Calculated properties

SnCd4Ge3As8 (C2, #5) by DFT-PBEsol => formation energy per atom -0.1 eV atom⁻¹
MgCaLiNaBr6 (R3, #146) by MS2 (remark: doubtful: it includes the strain energy of another functional's geometry) => formation energy per atom -1.8 eV atom⁻¹
Pt4Ni5 (C2/m) by DFT-r2SCAN => net spin moment 0.7 Bohr magnetons per atom
Ga4In3AsSb6 (Cm, #8), neutral Va(Sb) (site 4 of 6), cell size N_atoms = 42 by DFT-PBEsol => average outward displacement of the defect's nearest neighbors -0.483 Å, largest host-atom relaxation distance 0.937 Å
BiAu3Sr2 (Fmmm, #69) by HSE03 => DOS near E_F (about ±0.4 eV) 0.259 states/eV per atom
MnB2TiO6 (R-3, #148), Al(B), 7.14% Al-doped by DFT-r2SCAN => net μ_spin per cell 35 Bohr magnetons, largest atomic spin magnetic moment 4.384 Bohr magnetons
InPtSr (P-62m, #189) by r²SCAN+SOC (remark: doubtful: it includes the strain energy of another functional's geometry) => formation energy per atom -0.8 eV atom⁻¹
AgPd2Y4 (R-3m, #166), In(Pd), 1 out of 8 by DFT-PBEsol => energy of substitution 0.6 eV
TaS2H (R3m, #160), neutral H(i), 28-atom supercell, referenced to the pure elements by MS-B86bl (remark: doubtful: it includes the strain energy of another functional's geometry) => energy of formation 2.2 eV
indium monosulfide (InS) (Pnnm, #58), Hf(In), 1 out of 16 by OFR2 (remark: doubtful: it includes the strain energy of another functional's geometry) => energy of substitution -1.0 eV
Hf6Sb2As(10-10) surface (P-62m, #189), film thickness 12.9 Å by DFT-PBEsol => surface formation energy 1.5 J m⁻²
perovskite potassium nickel trifluoride, Tl(K), 1 out of 6 by DFT-HSE06 => calculated largest E_g near the Fermi energy 5.029 eV, calculated occupied-unoccupied gap 5.029 eV, net μ_spin per cell 0.000 Bohr magnetons, largest atomic spin magnetic moment 1.764 Bohr magnetons [experimental value: undoped KNiF3 (cubic perovskite, Pm-3m): band gap 6.2 eV (approximate value)]
PtCo2Fe(100) surface (I-4m2, #119), film thickness 7.2 Å by HISS (remark: doubtful) => WF 4.3 eV
Sn3BeRu8Cr4 (Pm-3m, #221) by MACE-MPA-0 (machine-learned potential) (remark: not the ground state) => Voigt–Reuss–Hill shear modulus 83.48 GPa, polycrystalline Young's modulus (Hill) 218.3 GPa, maximum zone-centre phonon frequency ω_max of the modelled cell 367.2 cm-1, mixing energy relative to CrRu2Sn and CrRu2Be in the Fm-3m structure 39.62 meV per atom, Poisson's ratio ν_H in the Hill approximation 0.308, longitudinal acoustic velocity (polycrystalline average) 5.488 km s⁻¹
Cd2SeTe(100) surface (P4/nmm, #129), film thickness 6.3 Å by DFT-r2SCAN => mean nearest-neighbour (NN) spacing 2.733 Å, separation of the film's two opposite outermost atomic planes 4.421 Å, min. internuclear distance 2.607 Å
In7P5Sb2 (R3m, #160), neutral Va(P) (site 5 of 5), cell size N_atoms = 42 by DFT-r2SCAN => average outward displacement of the defect's nearest neighbors -0.359 Å, largest host-atom relaxation distance 1.205 Å